First-principles data

Compound  Space group  Case  Theory  Remark  Mode frequency (harmonic) [1/cm]
IGZO (InGaZnO4)  P2/m, No. 10  Si-Mg pair (Si_{Ga}–Mg_{Zn}), Ga and Zn ordered in rows, charge +1, C1 symmetry, local vibrational mode: the 2nd highest of 4  RPBE at r2SCAN's lattice  its lab check passed, but had no case like this  836